DFT results

compound	space group	case	method	remark	result
amorphous In-Ga-Zn oxide (In:Ga:Zn = 1:2:1)	-	O atom (bonded to 3 Ga at 1.87 to 1.96 Å), defect-free, quenched sample 1	HSE06 on r²SCAN geometries	such values missed their lab check; a learned potential made the glass	nuclear quadrupole coupling constant C_Q of ¹⁷O 4.48 MHz
the reaction CHNH* → CH* + NH* on Hf/N-terminated HfN(100)	-	-	rev-vdW-DF2	not checked against measurements; the program warned about an electronic state	reaction energy relative to isolated adsorbed species, without coadsorbate interactions 1.04 eV
gaseous Si(CF3)Cl	-	name: chloro(trifluoromethyl)silicon	r²SCAN-D4//ωB97X-D3(BJ)	not checked against measurements	IE_v 9.63 eV; adiabatic ionisation potential (AIP) 9.19 eV; vertical first electron affinity 1.69 eV; vertical photodetachment energy of the anion 2.11 eV
clean Mo(110)	-	reaction C7H5O* + H2 → benzaldehyde + H* at a full inhibitor layer of benzaldehyde (bound by benzaldehyde → C7H5O* + ½ H2; 2.0 per nm²), 1.54 nm² supercell, gas pressure 10 Pa	transition-state theory on rev-vdW-DF2//r²SCAN+rVV10	r2SCAN+rVV10 missed its lab check on layers' densities and losses	−k_B d ln k_des/d(1/T) of the gaseous product at 250 °C 3.64 eV; log10 of the rate coefficient for desorption of the gaseous product in s⁻¹ at 250 °C -15.3
reaction Ir(EtCp)(cod)* → Ir(cyclo[CCH2CH2CHCHCH2CH2CH])(EtCp)* + H* on Ir(111) precovered with 1.2 (EtCp) per nm²	-	1.61 nm² cell, cod: 1,5-cyclooctadiene	harmonic transition-state theory on r²SCAN+rVV10//rev-vdW-DF2	the same calculation in rev-vdW-DF2 missed its lab check on clean surfaces' barriers; any barrier to entering the layer is left out; may be too fast, as any rise to the separated fragments isn't counted	common logarithm of the reaction probability per surface collision from the gas phase at 300 °C, layer blocking not included 0.0
MeC(NMe)2* + H2O2* → MeC(NMe)(NHMe)* + OOH* on Ni(111)	-	HMe-amd: N,N'-dimethylacetamidine, Me-amd: N,N'-dimethylacetamidinate	harmonic transition-state theory on RPBE//rev-vdW-DF2	a reactant or product has no intact minimum	log10(k_f/s⁻¹) at 200 °C, per site at unit coverages 11.3; log10(k_f/s⁻¹) at 300 °C, per site at unit coverages 11.4; log10(k_f/s⁻¹) at 400 °C, per site at unit coverages 11.4
(Zn, H) co-doped rutile TiO2 (1 Ti-site Zn and 2 interstitial H in 8 f.u.)	-	minimum-energy configuration among those examined, no residual stress, sp. gr. Cm	r²SCAN+rVV10	not checked against measurements	average Ti bond length 1.943 Å; minimum Ti bond distance d_min 1.839 Å; Ti effective coordination number 5.6; maximum displacement d_max of Ti from its ideal site 0.21 Å; average Zn bond length 2.060 Å; minimum Zn bond distance d_min 1.996 Å
first transition state in the aqueous oxidation of the Si-Si bond of SiH2(SiH3)-SiH3 (a cluster model of silicon) by H2O2	-	3 further explicit waters, etchant at 1 mol/L, multistep oxidation; at this point: Si-O forms and 2 H transfers	B3LYP-D4/C-PCM	-	length of the Si–Si bond to the leaving group 2.357 Å; magnitude of the unstable-mode frequency 670 cm-1
amorphous InGaZnO4 of low density (4.75 g/cm³)	-	Zn atom (bonded to 4 O; 2.98 Å from the defect) at interstitial H (charge -1; as a hydroxyl; nearest metals Ga at 2.3 Å, In at 2.6 Å, Zn at 3.0 Å, Ga at 3.1 Å and In at 3.1 Å)	r2SCAN	not checked against measurements; a learned potential made the glass; metals trap two of the electrons, and in HSE06 such forms are almost never as stable as charge +1; without the cell's charged background, about 0.2 eV higher per unit of positive charge; with the core hole its sign may differ	Zn 1s XPS binding energy shift (initial-state approximation) referenced to the mean of all Zn sites in the defect-free film -0.43 eV; initial-state chemical shift of the Zn 1s XPS binding energy from the same atom's defect-free value -0.23 eV
monoclinic HfO2	P21/c	interstitial Cu, charge +2, spin 1/2, about Ci symmetry	PBEsol on HSE06 geometries	-	total spin population on the Cu atoms 0.51 electrons; total spin population on the Hf atoms 0.00 electrons; total spin population on the O atoms 0.49 electrons
ligand-transfer intermediate in the gas-phase reaction NbF5 + Al(CH3)3 → Nb(CH3)F4 + Al(CH3)2F	-	2S+1 = 1, both reactant-side and product-side bonds present	PBE0-D3(BJ)//ωB97X-D3(BJ)	not checked against measurements	relative enthalpy ΔH at 298 K (isolated reactants taken as zero) -98.6 kJ mol⁻¹
amorphous SiO2 with 4.1 OH per nm²	-	reaction O-H* + (O)2Al(OiPr)* → (O)3Al* + iPrOH (later ligand exchange; following O-H* + AlMe2(OiPr) → O-AlMe(OiPr)* + CH4 and then O-H* + O-AlMe(OiPr)* → (O)2Al(OiPr)* + CH4; the grafted Al is bonded to two O, one OH and one Si of the surface), 1.45 nm² cell	HSE06-D3(BJ)//r²SCAN+rVV10	not checked against measurements; one patch of a glass that a learned potential made	reaction energy with products at infinite separation 2.41 eV; overall reaction energy to separated products, best site found 2.36 eV; energy change of reaction up to the adsorbed products 0.17 eV; energy needed to release the adsorbed product into the gas phase 2.24 eV
a-InZnO (In:Zn = 1:3)	-	Zn atom (bonded to 3 O; to 4 O without the defect; 2.98 Å from the defect) at interstitial H (charge -1; as a hydroxyl; nearest metals In at 2.3 Å, Zn at 2.4 Å, Zn at 2.6 Å, In at 2.7 Å and Zn at 2.7 Å)	r2SCAN	such values missed their lab check; a learned potential made the glass; it may ionize in a larger cell; metals trap two of the electrons, and in HSE06 such forms are almost never as stable as charge +1	zinc-67 quadrupolar coupling C_Q 22.6 MHz; EFG asymmetry parameter η 0.86
an O vacancy near the interface of HfO2 on GaN(0001)	-	2.5 Å into the amorphous HfO2 from interface 1, the Ga face, (0001), of GaN against HfO2, at a site bonded to 3 Hf	HSE06	one site in one model; one charge is only metastable; the defect moves or rebonds away from this site; a lower structure may be missing; this method missed its lab check	E_t − E_v (+2/0), GaN 3.32 eV; trap level (+2/0) below E_C of GaN -0.11 eV; defect level (+2/0) above E_V of a-HfO2 4.25 eV; CTL (+2/0) depth below the a-HfO2 CBM 1.31 eV
oxidative attack of peracetic acid on the Ge–Si bond of Ge(SiH3)F2–SiH3 (a cluster mimicking SiGe) in aqueous medium	-	stepwise oxidative pathway, 1 M etchant, 3 added explicit waters	ωB97M-V/C-PCM//B3LYP-D4	this method missed its lab check; ωB97M-V's barriers for Ge and SiGe are far above those from measured etch rates	maximum Gibbs energy rise from the reactants or any minimum to a later transition state at 25 °C 74.1 kJ mol⁻¹; base-10 logarithm of the per-bond Eyring rate in s⁻¹ at 25 °C and an etchant concentration of 1 mol L⁻¹ -0.2
solid Si3NH9 (SMILES [SiH3]N([SiH3])[SiH3])	-	molecular solid, P-1, 2 f.u. per primitive cell	r²SCAN-D4//rev-vdW-DF2	the same calculation in rev-vdW-DF2 missed its lab check on differences between like compounds; melting and decomposition are ignored	log₁₀[p_vap(-100 °C)/Pa] 0.5; log₁₀[p_vap(-50 °C)/Pa] 3.8; log₁₀[p_vap(0 °C)/Pa] 5.8; log₁₀[p_vap(25 °C)/Pa] 6.6; subl. temp. (VP = 1 mmHg) 195 K